YRhAs (Pnma) was studied in r²SCAN, where its bulk resistivity times mean free path along the axis where the product is largest equals 40.0 ×10⁻¹⁶ Ω m². Within r2SCAN+rVV10, Pb3O2(TeO3) (Cmc21) is found to have an average Pb Bader charge of 1.31 e, an average Te Bader charge of 2.21 e and an average O Bader charge of -1.23 e. Within r2SCAN+rVV10, Rb4BeAs2 (rubidium beryllium arsenide) (R-3m, no. 166) is found to have a principal EFG component Vzz at the Be site of -1.15 ×10²¹ V/m², a ηQ(Be) of 0.00, a Be quadrupolar coupling constant CQ (absolute value) of 1.48 MHz, a position of the highest-frequency peak in the beryllium NQR spectrum of 0.738 MHz, a principal EFG component Vzz at the As site of -4.01 ×10²¹ V/m² and a ηQ(As) of 0.00. Within r²SCAN, the La-Rh-In compound La3Rh2In3 (C2/m, no. 12) is found to have a La 5d electron count per atom (filled states) of 2.1, a normalized first moment of the occupied La 5d projected density of states about EF of -2.26 eV, a La 4f electron count per atom (filled states) of 0.2, a normalized first moment of the occupied La 4f projected density of states about EF of -1.80 eV, a Rh 4d electron count per atom (filled states) of 8.3 and a normalized first moment of the occupied Rh 4d projected density of states about EF of -2.68 eV. Within r2SCAN shifted to the HSE06 gap, BaThV2O8 (P-3m1) is found to have an ordinary index no at 589 nm (E ⊥ c) of 1.89 and a refractive index along the c axis at 589 nm of 1.97. Within r2SCAN+rVV10, HgIF (P21/m, no. 11) is found to have a Hg 5d electron count per atom (filled states) of 9.9, a mean energy of the filled mercury 5d states measured from the valence band edge of -5.79 eV, an I 5p electron count per atom (filled states) of 5.4, a mean energy of the filled iodine 5p states measured from the valence band edge of -1.59 eV, a F 2p electron count per atom (filled states) of 5.7 and a mean energy of the filled fluorine 2p states measured from the valence band edge of -3.85 eV. Within r²SCAN, the W-Pd-Ag compound WPd2Ag (P4/mmm, no. 123) is found to have an elastic stiffness constant C11 of 344 GPa, an elastic stiffness constant C12 of 82.3 GPa, an elastic stiffness constant C13 of 143 GPa, an elastic stiffness constant C33 of 230 GPa, an elastic stiffness constant C44 of 83.2 GPa and an elastic stiffness constant C66 of 40.1 GPa. Cs8Au3I4 (cesium gold iodide) (C2/m, no. 12) was studied in r2SCAN+rVV10 shifted to the HSE06 gap, where its calculated offset of the absorption onset above the band gap equals 0.31 eV, its direct optical absorption onset E_onset at 10 μm⁻¹ equals 3.64 eV, its linear absorption coefficient (direct transitions, 589 nm) equals 1.4 per μm and its ideal solar cell efficiency for a 0.5 μm thick absorber with direct absorption only equals 1.0 %.